Computed values

Calculations on cubic GaN (uniaxial strain ε = +1.5% along [001]) with r2SCAN+D3(BJ) yield a calculated band gap E_g of 2.13 eV. In the lab, unstrained GaN (zincblende, F-43m) shows a band gap of 3.23 eV (298 K).